First-principles data

When C13H20O4 (C2) is calculated with r2SCAN+rVV10, the carbon 2p occupation number per atom is 2.8, the centroid of the occupied C 2p PDOS (E_VBM = 0) is -4.02 eV, the hydrogen 1s occupation number per atom is 0.7, the centroid of the occupied H 1s PDOS (E_VBM = 0) is -4.09 eV, the oxygen 2p occupation number per atom is 4.5 and the centroid of the occupied O 2p PDOS (E_VBM = 0) is -3.30 eV.

We ran r2SCAN on ErPrS3 (P21/m) and found that its m_e*[010] is 0.34 mₑ, its electron effective mass in a direction tilted 18 degrees from the a axis is 0.53 mₑ and its electron mass 18° off the ab-plane normal is 0.58 mₑ.

We ran r2SCAN on Fe3Co3Ni2 (Immm) and found that its Fe–Ni nearest-neighbor distance is 2.39 Å, its Co–Ni nearest-neighbor distance is 2.43 Å and its Fe–Co nearest-neighbor distance is 2.45 Å.

We ran HSE06 on LiMoO2(AsO4) (Pna21) and found that its computed min. direct gap is 4.13 eV and its computed E_gap with SO coupling is 4.10 eV.

When Nb2PdO6 (C2/c) is calculated with r2SCAN with spin–orbit coupling, the E_g (r2SCAN+SOC) is 1.24 eV.

We ran r2SCAN on Cr3RbS3 (P63/m) and found that its Cr–S nearest-neighbor distance is 2.41 Å and its Rb–S nearest-neighbor distance is 3.50 Å.

When W5V3 (P4/mmm) is calculated with r2SCAN, the elastic shear modulus is 99.3 GPa, the elastic modulus (E) is 266 GPa, the Poisson's coefficient ν is 0.34, the ρ_calc is 15 g/cm³, the bulk modulus B is 274 GPa and the A_U is 0.36.

When Ga6FeLa (P4/mmm) is calculated with r2SCAN, the shortest Ga–Ga bond length is 2.42 Å, the Fe–Ga nearest-neighbor distance is 2.53 Å and the La–Ga nearest-neighbor distance is 3.29 Å.

We ran r2SCAN on PtNi2 (Immm) and found that its magnitude of the spin contribution to the nickel magnetic moment in the presence of SOC is 0.88 μB, its magnitude of the spin contribution to the platinum magnetic moment in the presence of SOC is 0.38 μB and its total m_s (with SOC) is 1.99 μB per formula unit.

When RuCrVTa (F-43m) is calculated with r2SCAN, the interband imaginary permittivity ε″ at 0.5 eV is 58, the interband imaginary permittivity ε″ at 0.75 eV is 51, the interband imaginary permittivity ε″ at 1 eV is 47, the interband imaginary permittivity ε″ at 1.25 eV is 84, the interband imaginary permittivity ε″ at 1.5 eV is 65 and the interband imaginary permittivity ε″ at 2 eV is 34.

We ran r2SCAN on the 193Ir Mössbauer spectrum of PtIrMg6Sr2 (Fm-3m) and found that its Ir isomer shift relative to Ir metal is 0.91 mm/s and its quadrupole splitting ΔE_Q of Ir is 0.00 mm/s.

When Ga2Au5Ag (Immm) is calculated with r2SCAN, the elastic shear modulus is 19.5 GPa, the elastic modulus (E) is 55.4 GPa, the Poisson's coefficient ν is 0.42, the ρ_calc is 14.7 g/cm³, the bulk modulus B is 105 GPa and the A_U is 0.76.

When Rb3Sc2PuS6 (C2/m) is calculated with r2SCAN+rVV10, the average electron effective mass is 8.20 mₑ.

When Ga6Zn2Ba (P4/mmm) is calculated with r2SCAN, the barium 5p occupation number per atom is 5.9, the Ba 5p-band center vs. E_F (occupied states) is -13.71 eV, the zinc 3d occupation number per atom is 10, the Zn 3d-band center vs. E_F (occupied states) is -7.62 eV, the gallium 4s occupation number per atom is 1.3 and the Ga 4s-band center vs. E_F (occupied states) is -5.58 eV.

We ran HSE06 on GaInBa2O5 (Imma) and found that its computed min. direct gap is 2.91 eV and its computed E_gap with SO coupling is 2.91 eV.

When TiK2CsF6 (P21/c) is calculated with r2SCAN+U, the energy separation to the next valence band of the same spin is 0.00 eV.